Y<sub>3</sub>Ge<sub>4</sub>(001) on top of Ru(10-10) was studied in r2SCAN+rVV10, where its ideal work of separation (W<sub>sep</sub>) equals 3.99 J/m2, its shortest interatomic distance across the interface equals 2.39 angstrom and its ΔΦ (Y<sub>3</sub>Ge<sub>4</sub> relative to Ru) equals -0.594 eV.